the reaction CHNCH* → CHNC* + H* on Ir(111) | RPBE//rev-vdW-DF2 (remark: not checked against measurements) | reaction energy with each species adsorbed separately 0.07 eV
splitting of CH2OH* into CH2* and OH* on the tetragonal WSi2(112) surface with silicon as the outermost layer | r²SCAN+rVV10//rev-vdW-DF2 (remark: not checked against measurements; the surface itself rearranges) | reaction energy with each species adsorbed separately -1.64 eV
amorphous Al2O3 with 7.2 OH/nm², reaction O-H* + Mo(NMe2)4 → O-Mo(NMe2)3* + HNMe2 (Mo(NMe2)4 = tetrakis(dimethylamido)molybdenum) at a full inhibitor layer of bis(dimethylamino)dimethylsilane (bound by SiMe2(NMe2)2 + H* → SiC4H12N* + C2H7N; 1.8 per nm²), 1.11 nm² periodic slab model | rev-vdW-DF2//r²SCAN+rVV10 (remark: not checked against measurements; its electronic state is in doubt; one patch of a glass that a learned potential made; the slab has a lower form) | reaction energy from the separated reactants to the adsorbed products 0.43 eV
OSG network (SiCOH) of composition Si27C18O45H54 with 1.5 silicon atoms per CH3 group, reaction Si-O + H2 → Si-H + H-O of one molecule with one Si-O bond, for a single site chosen for its low-energy product, bond length 1.63 Å, the Si under attack bound to 3 O and 1 C and the departing O to 2 Si at 140° to that bond | r²SCAN+rVV10 (remark: this method missed its lab check on reaction energies; the glass is a bond-switching model) | product-state energy with the free molecule plus empty glass as the zero of energy (negative = more stable) 0.84 eV
direct dissociation of CN* to adsorbed C and adsorbed N over Ru(10-11) | optB88-vdW//rev-vdW-DF2 (remark: not checked against measurements) | reaction energy with each species adsorbed separately -0.81 eV
amorphous MoO3 with 4.1 × 10¹⁴ OH/cm² (model of Mo native oxide), reaction Hf(MeCp)2Me(OMe) → Hf(MeCp)2(OMe)* + Me* (Hf(MeCp)2Me(OMe) = methoxo(methyl)bis(methylcyclopentadienyl)hafnium), 1.46 nm² periodic slab model | r²SCAN+rVV10 (remark: not checked against measurements; one patch of a glass that a learned potential made) | reaction energy from the separated reactants to the adsorbed products -2.03 eV
amorphous Si3N4 with 4.3 × 10¹⁴ F/cm² and 4.3 × 10¹⁴ NH/cm², etch step (*N)SiF3 + F2(g) → *NF + SiF4(g) (F2 breaking the last Si-N back bond; once the site has reacted with 2 HF), Si site with initial Si-F bond lengths of 1.57, 1.58 and 1.58 Å and Si-N of 1.67 Å, cleavage of the 1.67 Å bond, 1.16 nm² surface cell | RPBE//r²SCAN+rVV10 (remark: not checked against measurements; its edge-sharing tetrahedra may be unusually reactive; one patch of a glass that a learned potential made; one site of one small amorphous model; the surface is metastable, as it has a lower form) | overall reaction energy (isolated reactants to isolated products) -3.06 eV
bare C54-TiSi2(001), reaction MoCp2H2 → MoH2(C5H5)* + C5H5* (MoCp2H2 = bis(cyclopentadienyl)dihydridomolybdenum), 1.57 nm² cell | r²SCAN+rVV10 (remark: not checked against measurements; other bonds change too; the slab has a lower form) | reaction energy from the separated reactants to the adsorbed products -3.71 eV
SiBr_ads + H_ads -> HBr_ads + Si_ads on t-MoSi2(112) (Si-terminated) | rev-vdW-DF2 (remark: not checked against measurements; the surface itself rearranges) | reaction energy with each species adsorbed separately 1.21 eV
CHOH(a) → HCO(a) + H(a) on the Mo(111) facet | optB88-vdW//rev-vdW-DF2 (remark: not checked against measurements) | reaction energy with each species adsorbed separately -0.85 eV
surface step RuH2* + H* ⟶ RuH* + H2* on RuSi(110) with the CsCl structure and mixed Ru/Si termination | RPBE//rev-vdW-DF2 (remark: this method puts whole depositions too far uphill) | reaction energy with each species adsorbed separately 0.43 eV
amorphous SiO2 with 4.1 OH per nm², reaction O-[C5H13O2Si]* + Hf(OtBu)4 → O-Hf(OtBu)3* + [C5H13O2Si]OtBu (Hf(OtBu)4 = tetrakis(tert-butoxo)hafnium) at a full inhibitor layer of trimethoxy(propyl)silane (bound by Si(nPr)(OMe)3 + H* → SiC5H13O2* + CH4O; 2.8 per nm²), less one molecule per cell,, 1.45 nm² cell | optB88-vdW//r²SCAN+rVV10 (remark: not checked against measurements; one patch of a glass that a learned potential made; the separated products may be too high; the slab has a lower form) | overall reaction energy, separated reactants to separated products -0.59 eV